First-principles data

When the gas-phase dissociative ionization e⁻ + Ru(C6H6)(cod) → Ru(cod) + C6H6⁺ + 2 e⁻ (cod: 1,5-cyclooctadiene) is calculated with ωB97M-V//ωB97X-D3(BJ) (remark: not checked against measurements), the thermodynamic threshold (T = 0 K) is 11.58 eV.